Crystal  Case  Functional  Remark  Result
ZrF4 as a crystalline solid  framework structure, space group P42/m, 8 formula units per primitive cell  r2SCAN+rVV10//rev-vdW-DF2  the same calculation in rev-vdW-DF2 missed its lab check on differences between like compounds; melting and decomposition are ignored  log10 of the vapor pressure in Pa (25 °C) -28.8; log10 of the vapor pressure in Pa (400 °C) -3.9; log10 of the vapor pressure in Pa (450 °C) -2.6; log10 of the vapor pressure in Pa (500 °C) -1.4; sublimation temperature at a vapor pressure of 1 Torr 978 K
W(C2H4)2(CO)4 as a crystalline solid  molecular crystal, space group Aea2, 2 formula units per primitive cell  r2SCAN+rVV10//rev-vdW-DF2  the same calculation in rev-vdW-DF2 missed its lab check on differences between like compounds; melting and decomposition are ignored  log10 of the vapor pressure in Pa (-25 °C) -1.4; log10 of the vapor pressure in Pa (25 °C) 1.4; log10 of the vapor pressure in Pa (75 °C) 3.4; sublimation temperature at a vapor pressure of 1 Torr 314 K
solid Ni(C4H10O2PS2)2 (C4H10O2PS2 has SMILES CCOP(=S)([S-])OCC)  2 formula units per primitive cell of the P21/c molecular crystal  PBE0-D4//rev-vdW-DF2  the same calculation in rev-vdW-DF2 missed its lab check on differences between like compounds; melting and decomposition are ignored; this method overstates metal-organics' vapor pressures, on average over tenfold; a very soft mode may overstate the entropy and pressure  log10 of the vapor pressure in Pa (25 °C) -5.1; log10 of the vapor pressure in Pa (125 °C) 1.3; log10 of the vapor pressure in Pa (175 °C) 3.3; log10 of the vapor pressure in Pa (225 °C) 5.0; sublimation temperature at a vapor pressure of 1 Torr 418 K
solid Zn(C8H16NS2)2 (C8H16NS2 has SMILES CCCN(C(=S)[S-])C(C)CC)  molecular crystal, space group P21/c, 4 formula units per primitive cell, an ordered model of a disordered crystal  PBE0-D4//rev-vdW-DF2  the same calculation in rev-vdW-DF2 missed its lab check on differences between like compounds; melting and decomposition are ignored; this method overstates metal-organics' vapor pressures, on average over tenfold  log10 of the vapor pressure in Pa (25 °C) -6.0; log10 of the vapor pressure in Pa (175 °C) 2.8; log10 of the vapor pressure in Pa (225 °C) 4.6; log10 of the vapor pressure in Pa (275 °C) 6.0; sublimation temperature at a vapor pressure of 1 Torr 431 K